Task: estimate the PBEsol result for SrLi2InGe (space group I4mm).
Answer: ΔE_f -0.36 eV/atom

Task: estimate the HSE06 result for BiMn₂Na₃O₆ (space group C2, No. 5).
Answer: V/N 12.3 Å³/atom